ordered inverse spinel zinc orthostannate in #91, beryllium replacing tin (Be_Sn)
functional: r2SCAN
remark: this charge state isn't settled
Be site-projected magnetic moment inside the PAW augmentation sphere, defect charge +1: -0.01 Bohr magnetons
Be site-projected magnetic moment inside the PAW augmentation sphere, defect charge -1: 0.00 Bohr magnetons